DFT results

Crystal & Symmetry & System & Theory & Result \\
\hline
orthorhombic SrPdF₅ & Immm & in the unit cell of CaPdF₅ & LDA & density of states within about 0.2 eV of the Fermi level 0.113 states/eV per atom \\
Ca4Mn3Zn & Pmm2 & at 4.5 GPa & PBEsol & density of states within about 0.2 eV of the Fermi level 0.904 states/eV per atom; spin polarisation near the Fermi level -44.26 %; largest spin moment on one atom 3.356 μB \\